First-principles data

[1-210] symmetric tilt grain boundary with (10-16) boundary plane in hcp Os | GGA-PBEsol (remark: the same calculation in r2SCAN missed its lab check) | grain boundary energy: 2.213 J/m²
asymmetric 41.0° grain boundary (1 -11 7)/(3 -3 1) (Σ57) in fcc Rh | r²SCAN (remark: not checked against measurements) | grain boundary energy: 1.56 J/m²
(10-15) twin boundary of MoP in its WC-type structure | RPBE (remark: not checked against measurements; a lower structure may exist) | grain boundary energy: 1.534 J/m²
the Σ3 (771)/(113)[1-10] asymmetric tilt grain boundary in fcc Au | GGA-PBEsol (remark: the same calculation in r2SCAN missed its lab check; sensitive to the k-points) | grain boundary energy: 0.241 J/m²
Σ59 (553)[1-10] symmetric tilt grain boundary in diamond-cubic Ge | HSE (remark: not checked against measurements; may depend on the cell's size) | grain boundary energy: 0.356 J/m²
the (30-32)[1-210] symmetric tilt grain boundary in hcp Re | RPBE (remark: the same calculation in r2SCAN missed its lab check) | grain boundary energy: 1.259 J/m²
fcc Cu Σ83(735)[11-2] STGB | RPBE (remark: the same calculation in r2SCAN missed its lab check) | grain boundary energy: 0.806 J/m²
fcc-Ag Σ9(221) GB (symmetric tilt, [1-10] axis) | r²SCAN (remark: this method missed its lab check) | grain boundary energy: 0.464 J/m² | excess volume per area: 0.30 Å
asymmetric 31° (-1 1 -5)/(2 -1 4) boundary in a C54-type TiSi₂ bicrystal, a shortest, c longest | GGA-PBEsol (remark: not checked against measurements) | grain boundary energy: 1.61 J/m²
the (001) twin boundary in monoclinic HfO2 | r²SCAN (remark: not checked against measurements; may depend on the cell's size) | grain boundary energy: 0.522 J/m² | excess volume per area: 0.12 Å
Σ3 [1-10] asymmetric tilt grain boundary joining (22-1) and (001) grain faces in CsCl-type NiAl | r²SCAN (remark: not checked against measurements) | grain boundary energy: 0.659 J/m² | excess volume per area: 0.25 Å
Σ51 (1 1 10)[1-10] symmetric tilt grain boundary in bcc Nb | RPBE (remark: the same calculation in r2SCAN missed its lab check) | grain boundary energy: 0.799 J/m²
Σ17 (223)[1-10] symmetric tilt grain boundary in bcc W | r²SCAN (remark: this method missed its lab check) | grain boundary energy: 2.442 J/m² | excess volume per area: 0.23 Å
(012) twin grain boundary in monoclinic ZrO₂ | GGA-PBEsol (remark: not checked against measurements; a lower structure may exist; may depend on the cell's size) | grain boundary energy: 1.463 J/m²
(21-33) twin boundary in WC-type WC | r²SCAN (remark: not checked against measurements) | grain boundary energy: 3.857 J/m² | excess volume per area: 0.26 Å
Σ3 (55-1)/(117)[1-10] asymmetric tilt grain boundary in rock-salt TaC | r²SCAN (remark: not checked against measurements; a lower structure may exist) | grain boundary energy: 1.77 J/m² | excess volume per area: 0.10 Å